crystal, symmetry, theory, result
In3CdMg4, "P4/mmm, #123", r2SCAN, ε2^inter(0.5 eV) 41; ε2^inter(0.75 eV) 12; ε2^inter(1 eV) 17; ε2^inter(1.25 eV) 37; ε2^inter(1.5 eV) 21; ε2^inter(2 eV) 24
MnWO4, P21/c, r²SCAN+U, minimum tungsten–oxygen bond distance d_min 1.86 Å; minimum manganese–oxygen bond distance d_min 2.10 Å
RuMn5Ti6, "Immm, #71", r2SCAN, saturation magnetisation μ_0M_s 0.32 T; P(EF) -69 %
CoFe3Sb2P6O24, "R3, #146", r²SCAN+U, minimum phosphorus–oxygen bond distance d_min 1.51 Å; minimum cobalt–oxygen bond distance d_min 1.86 Å; minimum iron–oxygen bond distance d_min 1.88 Å; minimum antimony–oxygen bond distance d_min 2.04 Å
LiMnNpS4, C2/c, r2SCAN, effective mass of holes at 14° to the ab-plane normal 0.66 m0; hole effective mass at 14° from the a axis 2.7 m0; hole effective mass along b 3.8 m0
Mo4W5V, "P4/mmm, #123", r2SCAN, E_form -0.04 eV atom⁻¹
RbCu2(SO4)2(OH)·H2O, "Cm, #8", r2SCAN, hole effective mass along b 5.3 m0; hole effective mass at 8° from the a axis 6.0 m0
MgZr3As4, Cmmm, r2SCAN, lightness (L*) 69; CIELAB a* 6; b* value 7; CIELAB chroma C* 9
Zr2MgYN, "P4/mmm, #123", r2SCAN, 4d-projected electron count per Y site in the occupied bands 2.3; Y 4d-band center vs. EF (occupied states) -1.68 eV; 4d-projected electron count per Zr site in the occupied bands 3.0; Zr 4d-band center vs. EF (occupied states) -1.67 eV; 2p-projected electron count per N site in the occupied bands 4.1; N 2p-band center vs. EF (occupied states) -4.48 eV
C10H10Br2Cl4N2O2U, C2/m, r²SCAN+rVV10, average QTAIM charge of N -1.36 e; average QTAIM charge of H 0.23 e; average QTAIM charge of U 2.87 e; average QTAIM charge of C 0.20 e; average QTAIM charge of O -0.93 e; average QTAIM charge of Br 0.04 e
RhFeSr2O6, "R-3, #148", r²SCAN+U, ρλ along the worst axis 30.2 ×10⁻¹⁶ Ω m²; spin polarization of the current -100 %
Sn4Ga3CaBa2, "P-4m2, #115", r2SCAN, C_abs/V of a small sphere in water (400–700 nm) 15 μm²/μm³; C_abs/V of a small sphere in water (700–1350 nm) 6.2 μm²/μm³
V3O3(PO4), R3m, GW (G0W0 from r²SCAN), calculated band gap Eg 1.63 eV
CrMnFeGa, F-43m, r2SCAN, minimum chromium–gallium bond distance d_min 2.55 Å; minimum chromium–manganese bond distance d_min 2.55 Å; minimum manganese–iron bond distance d_min 2.55 Å
Y3Li4AsS8, "R-3m, #166", r2SCAN, E_form -1.73 eV atom⁻¹
KV2O13I3, "Ima2, #46", r²SCAN shifted to the HSE06 gap, refractive index along the a axis at 589 nm 2.55; refractive index along the b axis at 589 nm 2.17; refractive index along the c axis at 589 nm 2.13